Computed values

1. (110)-oriented MnFeGa2 surface (space group P4/mmm): DFT-r2SCAN work function Φ 4.07 eV
2. ScPd2Si2 (space group I4/mmm), (116) surface: DFT-r2SCAN work function Φ 4.35 eV
3. (31-2)-oriented TaCo2B2 surface (space group C2/m): DFT-r2SCAN work function Φ 4.72 eV
4. (210)-oriented TaCoB2 surface (space group Pnma), spin-paired calculation: DFT-r2SCAN work function Φ 4.75 eV
5. (10-13)-oriented YCuSi surface (space group P63/mmc): DFT-r2SCAN work function Φ 3.44 eV
6. (311)-oriented D03 Fe3Ga surface: DFT-r2SCAN work function Φ 4.00 eV
7. (103)-oriented YFe2Si2 surface (space group I4/mmm): DFT-r2SCAN work function Φ 3.90 eV
8. (11-20)-oriented Mn2Ga3 surface (space group P-3m1): DFT-r2SCAN work function Φ 4.48 eV
9. (001)-oriented tetragonal Nb5Ge3 surface: DFT-r2SCAN work function Φ 3.78 eV
10. (10-2)-oriented HfTa3N6 surface (space group P21/m): DFT-r2SCAN work function Φ 3.64 eV
11. (301)-oriented V8Ga surface (space group I4/mmm): DFT-r2SCAN work function Φ 4.64 eV
12. (110)-oriented L12 Fe3Ge surface: DFT-r2SCAN work function Φ 4.03 eV
13. (110)-oriented Lu6Ni2Sn surface (space group Immm), spin-paired calculation: DFT-PBEsol work function Φ 3.85 eV
14. (100)-oriented half-Heusler YNiBi surface (space group F-43m), spin-paired calculation: r2SCAN+rVV10 work function Φ 3.44 eV
15. Co2TaAl (space group Fm-3m), (331) surface: DFT-r2SCAN work function Φ 4.50 eV
16. (11-20)-oriented Ca3CoRhO6 surface (space group R-3c): DFT-r2SCAN work function Φ 3.17 eV